Simulation summary

PBEsol gives HfO2: polar orthorhombic HfO2 with 1 O, 1 Y and 2 H added, and 1 Hf removed, in charge state +1, structure 28480a an energy difference ΔE with respect to the starting configuration of -0.54 eV.

PBEsol predicts that Si: silicon with 1 B and 1 H added, and 3 Si removed, structure 1498f8 has an energy difference ΔE with respect to the starting configuration of -1.70 eV.

PBEsol gives SiO2: α-quartz with 1 C, 2 O and 1 H added, and 1 Si removed, in charge state +1, structure f95644 an energy difference ΔE with respect to the starting configuration of -1.16 eV.

PBEsol predicts that GaN: GaN with 1 Al and 2 H added, and 1 Ga removed, in charge state +2, structure e9ca60 has an energy difference ΔE with respect to the starting configuration of -0.25 eV.

PBEsol gives WSe2: monolayer WSe2 with 2 O and 1 H added, and 1 Se removed, structure fa8547 an energy difference ΔE with respect to the starting configuration of -2.86 eV.

r²SCAN gives SiC: 4H-SiC with 1 Al and 3 C added, and 3 Si removed, structure dd85b5 an energy difference ΔE with respect to the starting configuration of -13.91 eV.

PBEsol predicts that C: diamond with 1 N, 2 Si and 1 H added, and 4 C removed, in charge state −1, structure 19d8cb has an energy difference ΔE with respect to the starting configuration of 0.11 eV.

r²SCAN predicts that ZrO2: monoclinic ZrO2 with 2 Cl and 1 F added, and 2 O removed, in charge state +1, structure 3c6076 has an energy difference ΔE with respect to the starting configuration of -2.17 eV.

PBEsol predicts that AlN: AlN with 2 O added and 3 N removed, in charge state +2, structure 1f754c has an energy difference ΔE with respect to the starting configuration of -1.21 eV.

r²SCAN gives Al2O3: α-Al2O3 with 1 O and 4 H added, in charge state +2, structure c4b865 an energy difference ΔE with respect to the starting configuration of -1.36 eV.

PBEsol gives Ge: the Ge(001) surface with 3 P and 3 H added, structure ea8946 an energy difference ΔE with respect to the starting configuration of 0.05 eV.

r²SCAN gives Ru: the Ru(0001) surface with 3 N and 3 H added, and 1 Ru removed, structure 39696c an energy difference ΔE with respect to the starting configuration of -0.35 eV.

PBEsol predicts that TiN: the TiN(001) surface with 1 Cl and 2 H added, and 1 N removed, structure a6bad6 has an energy difference ΔE with respect to the starting configuration of -2.90 eV.

PBEsol gives BN: monolayer hexagonal BN with 2 C and 1 Si added, and 1 B and 1 N removed, structure 066fd5 an energy difference ΔE with respect to the starting configuration of 0.09 eV.

PBEsol predicts that MoS2: monolayer MoS2 with 2 Mo and 1 Pd added, structure 6117d0 has an energy difference ΔE with respect to the starting configuration of 0.47 eV.

PBEsol gives InP: InP with 2 C and 2 O added, and 1 In and 1 P removed, in charge state −2, structure 640860 an energy difference ΔE with respect to the starting configuration of -0.23 eV.